First-principles data

We ran PBEsol ΔSCF on r2SCAN+rVV10 geometries on a surface Ga atom (bonded to 4 O; 1.5 Å below the surface's top heavy atom; one of 4 alike) of adsorbate-free β-Ga₂O₃(010) (remark: its lab check passed, but had no case like this; the surface is metastable, as it has a lower form) and found that its ΔBE(Ga 2p3/2) vs. the substrate peak is -0.14 eV. When a surface Ga atom (bonded to 3 N and F; 1.8 Å below the surface's top heavy atom; one of 6 alike) of F-covered GaN(0001) (3 F per 4 topmost Ga) is calculated with PBEsol ΔSCF on r2SCAN+rVV10 geometries (remark: its lab check passed, but had no case like this; the slab has an unscreened polarization field; the slab's own field lowers the top's lines by roughly 0.2 eV against the substrate's), the ΔBE(Ga 2p3/2) vs. the substrate peak is 0.38 eV. We ran r2SCAN ΔSCF on r2SCAN+rVV10 geometries on a surface Ga atom (bonded to 4 O, and to C of the adsorbate; 1.6 Å below the adsorbate-free surface's top heavy atom) beside intact adsorbed (3-dimethylaminopropyl)dimethylindium on bare a-InGaZnO₄ surface (0.86 nm⁻² coverage) (remark: its lab check passed, but had no case like this; one small patch, and a learned potential made the glass; partly dissociated, with a bond stretched by over 18%; at best metastable, as a reacted form is lower) and found that its ΔBE(Ga 2p3/2) vs. the substrate peak is -0.49 eV, its initial-state Ga 2p3/2 chemical shift referenced to the substrate signal is -0.47 eV and its core-hole screening contribution to the Ga 2p3/2 BE shift relative to the substrate signal is -0.02 eV. We ran PBEsol ΔSCF on r2SCAN+rVV10 geometries on a Ga atom (bonded to 3 F, and to O of the surface) of intact adsorbed GaF3 on OH-terminated α-cristobalite SiO₂(101) bearing 4.9 single Si–OH groups per square nanometer (0.61 nm⁻² coverage) (remark: not checked against measurements) and found that its gallium 2p3/2 core-electron binding energy shift (ΔCEBE) from Ga bonded to 3 F in gaseous GaF₃ is -2.26 eV. When a Ga atom (bonded to 3 C, and to N of the surface) of intact adsorbed GaEt3 on NH₂/NH-terminated β-Si₃N₄(0001) with 6.0 NH₂ nm⁻² and 6.0 NH nm⁻² (0.67 nm⁻² coverage) is calculated with HSE06 ΔSCF on r2SCAN+rVV10 geometries (remark: not checked against measurements), the core-level Ga 2p3/2 binding-energy shift (relative to Ga bonded to 3 C in gaseous GaEt3) is -2.96 eV. When a Ga atom (bonded to 3 C, and to O of the surface) of intact adsorbed GaMe3 on hydroxyl-terminated α-Al₂O₃(0001) at a bridging OH coverage of 15.3 nm⁻² (0.73 nm⁻² coverage) is calculated with PBEsol ΔSCF on r2SCAN+rVV10 geometries (remark: not checked against measurements), the Ga 2p3/2 binding energy shift relative to Ga bonded to 3 C in gas-phase trimethylgallium is -2.25 eV. When a surface Ga atom (bonded to 3 As, and to C of the adsorbate; 0.1 Å below the adsorbate-free surface's top heavy atom) beside reacted GaMe3 (split into C2H6Ga (on As) and CH3 (on Ga)) on GaAs(110) (clean surface) (0.74 nm⁻² coverage) is calculated with r2SCAN ΔSCF on r2SCAN+rVV10 geometries (remark: its lab check passed, but had no case like this; other products may be lower), the ΔBE(Ga 2p3/2) vs. the substrate peak is -0.40 eV, the initial-state Ga 2p3/2 chemical shift referenced to the substrate signal is -0.68 eV and the core-hole screening contribution to the Ga 2p3/2 BE shift relative to the substrate signal is 0.28 eV. We ran RPBE ΔSCF on r2SCAN+rVV10 geometries on a Ga atom (in C2H5Ga; bonded to C, and to 3 Ru of the surface) of reacted GaEt3 (split into C2H5Ga (on Ru) and 2 × C2H5 (on Ru)) on bare (0001)-oriented ruthenium surface (0.99 nm⁻² coverage) (remark: not checked against measurements; other products may be lower) and found that its core-level Ga 2p3/2 binding-energy shift (relative to Ga bonded to 3 C in gaseous GaEt3, after adding the adsorbate-free surface's work function) is -1.78 eV. We ran r2SCAN ΔSCF on r2SCAN+rVV10 geometries on a Ga atom (bonded to 3 C, and to Si of the surface) of intact adsorbed GaEt3 on clean (100) surface of silicon with p(2×2) ordering of buckled dimers (0.85 nm⁻² coverage) (remark: not checked against measurements; at best metastable, as a reacted form is lower) and found that its core-level Ga 2p3/2 binding-energy shift (relative to Ga bonded to 3 C in gaseous GaEt3) is -2.32 eV, its initial-state part of the Ga 2p3/2 shift (relative to Ga bonded to 3 C in gaseous GaEt3) is -0.07 eV and its final-state (screening) part of the Ga 2p3/2 shift (relative to Ga bonded to 3 C in gaseous GaEt3) is -2.25 eV.